First-principles data

r2SCAN+rVV10 gives the etch step (*Ge)GeBr3 + HBr(g) → *GeH + GeBr4(g) (HBr breaking the last Ge-Ge back bond; once the site has reacted with 2 Br2) on Br-terminated Ge(100)-(2×1) (one Br per dimer atom) (1.28 nm² cell) (remark: includes the strain of a crowded layer; other bonds change too; the saddle covers only a later part of the step) a Ge-Br distance at the transition state (a bond that the reaction forms) of 2.84 Å, a Ge-H distance at the transition state (a bond that the reaction forms) of 1.82 Å, a Br-H distance at the transition state (a bond that the reaction breaks) of 1.69 Å, a Ge-Ge distance at the transition state (a bond that the reaction breaks) of 5.48 Å and a lower bound on the transition state's imaginary frequency of 215 cm-1.